Computed values

With CCSD(T)//PBE0-D3(BJ), we obtain for the gas-phase reaction SbH2(NHMe) → SbH3 + HN=CH2 (remark: not checked against measurements) a reaction enthalpy at 298 K of 81.9 kJ/mol.
With rev-vdW-DF2//r²SCAN+rVV10, we obtain for the reaction HfCl4 → HfCl3* + Cl* at a full inhibitor layer of ethanol (bound by EtOH → C2H5O* + ½ H2; 6.7 per nm²), less one molecule per cell, on clean TiN (100) facet (1.78 nm² periodic slab model) (remark: not checked against measurements; the top may be a constrained point on the way into the layer) a transition-state energy (relative to the separated reactants) of -0.19 eV and a shift of the transition-state energy by the inhibitor (inhibited less uninhibited surface, each at its best site) of 1.48 eV.
With r²SCAN on r²SCAN+rVV10 geometries, we obtain for an unsupported (-111) nanosheet comprising 6 cationic layers of m-Hf₀.₅Zr₀.₅O₂ (P21/c) (Hf and Zr in alternate planes, bare, doped with 2 Y for Hf and 1 O vacancy per 44 Å² cell, dopants in the second cation layer) (remark: the same calculation in r2SCAN+rVV10 missed its lab check; includes a move of the O vacancy to the surface) a segregation energy from the film's middle (negative if favorable) of -0.503 eV per Y.
With RPBE-D3//r²SCAN+rVV10, we obtain for clean p(2×2) Ge(100) with tilted (buckled) surface dimers and adsorbed O₃ (coverage 0.78 per nm², reacted: split into O (on Ge) and O2 (on Ge), 1 O-O bond opened) (remark: the same calculation in r2SCAN+rVV10 missed its lab check; other products may be lower) a reactive adsorption energy from the gas (negative if exothermic) of -5.16 eV.